{"compound": "CGeSi6", "space_group": "P3m1", "method": "r2SCAN", "remark": "doubtful: it includes the strain energy of another functional's geometry", "formation energy [eV/atom]": 0.27}